{"compound": "monoclinic Br3Gd5O10Se2", "space_group": "C2/m, No. 12", "system": "indium-for-selenium substitution (InSe), 1 of 4 replaced", "method": "GGA-PBEsol", "remark": "doubtful: the run may have ended in a false, metastable or unconverged electronic or spin state", "M_tot per cell [Bohr magnetons]": 71}